DFT results

compound  symmetry  functional  magnetization [T]  absolute value of the spin polarization at EF [%]
Pd₅Ca₆  C2/m  r2SCAN-L  0.00  0.00